{"formula": "Y-doped antipolar orthorhombic Pbca ZrO2 with 6.25% Y on the cation sites and 1.56% charge-compensating O vacancies on the O sites", "case": "lattice-matched to the polar phase's (111) plane under +2% biaxial strain, own minimum-energy orientation, cation disorder from a single Zr30Y2O63 SQS", "xc": "DFT-LDA", "remark": "not checked against measurements", "smallest pseudocubic lattice constant [Å]": 5.053, "bpc (apc ≤ bpc ≤ cpc) [Å]": 5.097, "largest of the three pseudocubic cell lengths [Å]": 5.251}